Computed values

compound	symmetry	system	method	remark	result
H-decorated P_Si near the (001) Si–SiO2 interface	-	7.8 angstroms inside the silicon from interface 1	DFT-HSE06	one site in one model; the passivant doesn't stay bonded at the defect; this method missed its lab check	transition level above valence band of Si (+2/0) 0.25 eV
amorphous In-Ga-Zn-O (In:Ga:Zn = 3:2:1)	-	O atom (of a hydroxyl; neighbours In at 2.16 Å (which has 6 O), In at 2.30 Å (5 O), In at 2.37 Å (6 O); H at 0.979 Å; 0.98 Å from the defect) at interstitial H (charge +1; as a hydroxyl; nearest metals In at 2.5 Å, In at 2.5 Å, In at 2.6 Å, In at 3.1 Å and Ga at 3.3 Å)	DFT-r2SCAN	not checked against measurements; a learned potential made the glass; without the cell's charged background, about 0.2 eV higher per unit of positive charge; with the core hole its sign may differ	initial-state O 1s binding-energy shift (relative to its element's mean in the defect-free film) 0.91 eV; initial-state O 1s binding-energy shift (relative to the same atom without the defect) 1.33 eV
tetragonal (P42/nmc) ZrO2 with Nd on 6.25% of the cation sites and compensating vacancies on 1.56% of the O sites	-	clamped to the polar phase's (001) plane at 0% biaxial strain, in its own lowest orientation, one quasi-random Zr30Nd2O63 cell	HSE06 on r2SCAN+rVV10 geometries	not checked against measurements; 4f levels left out	calculated band gap (counting any defect levels) 5.58 eV
amorphous Al2O3 on amorphous SiO2	-	O atom (bonded to 2 Si at 1.61 to 1.63 Å with an angle of 151°; 3.6 Å from the defect's centre; 5.4 Å into the amorphous SiO2 from the interface) at interstitial H (charge +1; 3.3 Å into the amorphous SiO2 from the interface) in a stack	r2SCAN ΔSCF on HSE06 geometries	atoms' shifts narrowly missed their lab check; one small model of the interface; includes this model's interface dipole	core-level O 1s binding-energy shift (relative to the mean line inside the amorphous Al2O3 without the defect) 1.24 eV
the reaction AlClI2* → AlClI* + I* on Al/Cu-terminated η2-CuAl(001) (axes b < c < a)	-	-	optB88-vdW//rev-vdW-DF2	the same calculation in rev-vdW-DF2 missed its lab check	activation barrier from the adsorbed reactant 0.36 eV; energy of the transition state relative to the gas-phase reactant -2.17 eV
transformation of H2O plus Hf(OH)(OSiH3)3 into SiH3(OH) plus Hf(OH)2(OSiH3)2 under aqueous conditions	-	1 molar in pure water, molecules treated as undissociated, explicit solvent omitted	DLPNO-CCSD(T)/CBS//B3LYP-D4 plus ωB97M-V/SMD solvation	checked against only a few measurements	Gibbs energy of reaction at 25 °C 17.8 kJ/mol
clean monoclinic HfO2(001) substrate after TaCl5 adsorption	-	coverage 0.95 per nm², reacted: split into TaCl4 (on Hf and O) and Cl (on Hf), 1 Ta-Cl bond opened	rev-vdW-DF2//r2SCAN+rVV10	not checked against measurements; the surface is metastable, as it has a lower form; other products may be lower	reactive adsorption energy from the gas (negative if exothermic) -3.87 eV
alpha-quartz SiO2	P3221, no. 154	nearest-neighbor Ge_Si–Al_Si pair, spin magnetic moments of 2 and 1 μB in charge states +1 and 0, respectively, metastable in charge state +1	DD-r2SCAN	the pair isn't bound at some charges; such values missed their lab check	relaxation energy (charge +1, from the geometry of charge 0) 1.45 eV; Huang Rhys factor (charge +1, from the geometry of charge 0) 31; effective phonon energy (charge +1, along the +1/0 configuration coordinate) 39 meV; relaxation energy (charge 0, from the geometry of charge +1) 1.73 eV; Huang Rhys factor (charge 0, from the geometry of charge +1) 32; effective phonon energy (charge 0, along the +1/0 configuration coordinate) 48 meV
4H-SiC	P63mc	Si on C's site next to Ti on Si's site, 4H polytype, charge +3, spin 1/2, on the quasi-cubic site of C and the quasi-cubic site of Si, about Cs symmetry, nucleus: Si with 3 C at 1.78 to 1.88 Å and 1 Ti at 2.25 Å, 2.25 Å from the atom with the most spin	DFT-HSE06	the ground state is unsure; the isotropic part lacks core polarization	isotropic ²⁹Si hyperfine coupling a 18.5 MHz; axial ²⁹Si hyperfine coupling b (A∥ = a + 2b) 3.37 MHz
Zr solute at the bcc Mo Σ5 (001) twist grain boundary	-	1 solute atom per 0.99 nm²	DFT-PBEsol	only its sign in r2SCAN was checked against measurements	Rice-Wang change in the work of separation per solute atom (negative if embrittling) (solute at its most stable site on either fracture surface) -0.67 eV
the gas-phase dissociation Ga(NH2)(NHtBu)2 → Ga(NH2)(NHtBu) + NHtBu	-	-	ωB97M-V//ωB97X-D3(BJ)	not checked against measurements	bond dissociation energy at 0 K 3.57 eV
Ni2Al3	P-3m1, no. 164	Na_Ni	RPBE on r2SCAN geometries	not checked against measurements	solution energy (against bulk Na and bulk Ni) 4.00 eV
interfacial diffusion of Hf at the Rh(111)/α-quartz SiO2(0001) coincidence interface with O termination	-	13:4 supercell match, relative rotation 13.9°, with the strain (-1.5% and -1.5%) applied to SiO2	RPBE	the same calculation in r2SCAN missed its lab check; an idealized interface; metastable, as the host can rebuild around the defect	migration barrier of the pair of substitutional Hf and a vacancy on Rh sites (along [-101]) 2.30 eV; migration barrier of the pair of substitutional Hf and a vacancy on Rh sites (along [1-21]) 2.30 eV; migration barrier of the Hf interstitial or interstitialcy (along [-101]) 2.06 eV; migration barrier of the Hf interstitial or interstitialcy (along [1-21]) 2.06 eV
Zn on Al's site near the interface of amorphous Al2O3 on amorphous InGaZnO4	-	0.0 Å into the amorphous InGaZnO4 from interface 1, at a site bonded to 5 O	DFT-HSE06	one site in one model; a metastable level; the glass itself may hold the carrier; involves a charge at which the stack's own anions bond to each other; this method missed its lab check	transition level above valence band of amorphous InGaZnO4 (+1/0) 1.94 eV; transition level below conduction band of amorphous InGaZnO4 (+1/0) 0.68 eV; transition level above valence band of amorphous Al2O3 (+1/0) 1.55 eV; transition level below conduction band of amorphous Al2O3 (+1/0) 3.89 eV
amorphous In-Ga-Zn-O (In:Ga:Zn = 5:1:6)	-	O atom (bonded to 2 In, 1 Ga and 1 Zn; 3.04 Å from the defect) at an O vacancy holding two H (charge 0; as one H on metal and a hydroxyl; the missing O was bonded to 2 In and 1 Ga; nearest metals Ga at 1.9 Å, In at 2.3 Å, In at 2.5 Å, Zn at 3.2 Å and Zn at 3.8 Å)	LAK on r2SCAN geometries	such values missed their lab check; a learned potential made the glass; it may ionize in a larger cell	quadrupole coupling C_Q of ¹⁷O 2.38 MHz
tetragonal (P42/nmc) phase of ZrO2 doped with Pr on 18.8% of cation sites, with 4.69% of the O sites vacant for charge compensation	-	no applied stress, one SQS realization with cell contents Zr26Pr6O61	r2SCAN+rVV10	not checked against measurements; the tetragonal cell is distorted, and is tetragonal only on average; nearer to cubic than to tetragonal	mean optical permittivity 4.92